| Crystal | Space group | Functional | Enthalpy of formation [eV per atom] |
|---|---|---|---|
| scandium silver gallium sulfide ScAg2GaS4 | I-4, No. 82 | HSE06 hybrid DFT | -0.97 |
| Al3As2P | P3m1, No. 156 | GGA-PBEsol | -0.48 |